Calculated properties

Compound, Space group, Case, Functional, Remark, Isotropic HFCC of ²⁹Si [MHz], Axial spin-dipolar term b of the ²⁹Si A-tensor (A∥ = a_iso + 2b) [MHz]
4H-SiC, "P63mc, no. 186", "point defect Mo_Si, 4H polytype, charge +1, spin 1/2, on the quasi-cubic site of Si, about Cs symmetry, nucleus: Si with 4 C at 1.88 to 1.90 Å, 3.18 Å from the atom with the most spin, mean of 6 alike", DD-PBE0 on HSE06 geometries, the isotropic part lacks core polarization, -38.3, -2.75